DFT results

[N12] Cu10AgAu [No. 12]: E_f = 0.0 eV atom⁻¹
[DFT (r2SCAN)] AlPS2TeSe [No. 1], 1/1 superlattice: mean atomic volume = 27 Å^3/atom